tetragonal ordered Cs1.5Rb0.5Te (space group P-4m2), under 0.5 GPa
functional: MACE-MPA-0 (machine-learned potential)
average volume per atom: 54.7 Å^3/atom